DFT results

crystal, space group, system, experiment, functional, ρ_ph(300 K) in the ab plane [μΩ cm], e-ph resistivity at 300 K (I ∥ c) [μΩ cm], electron-phonon coupling parameter, conduction-electron mean free path at 300 K [nm]
BaZn2InSn, I-4m2, on the lattice of BaAu2InSn, -, DFT-r2SCAN, 19.58, 59.63, 0.513, 6.934
rhombohedral titanium iridium oxide (TiIr3O8), R-3, -, -, DFT-r2SCAN, 39.39, 81.74, 0.360, 4.187
tetragonal lanthanum carbide (LaC), I4/mmm, -, -, DFT-PBEsol, 49.92, 6.358, 0.343, 8.269
Cu, Fm-3m, +2% uniaxial strain along [001], "unstrained Cu (Fm-3m): electron–phonon coupling constant 0.08 (femtosecond pump-probe reflectivity); unstrained Cu (fcc, Fm-3m): resistivity 1.69 μΩ cm (298 K), resistivity 1.7 μΩ cm (bulk)", DFT-r2SCAN, 1.709, 1.695, 0.128, 40.14
trigonal yttrium aluminum germanide (YAl2Ge2), P-3m1, -, -, DFT-PBEsol, 11.42, 93.23, 0.285, 11.17
hexagonal Ta-Au compound TaAu3, P-6m2, -, -, DFT-PBEsol, 11.32, 19.77, 0.372, 9.397
tetragonal Ir-Li compound Ir3Li, P4/mmm, -, -, DFT-r2SCAN, 9.629, 14.30, 0.376, 7.295
tetragonal Nb-Al compound Nb2Al3, P4/m, on the lattice of Zr2Al3, -, DFT-r2SCAN, 53.05, 44.43, 0.622, 3.424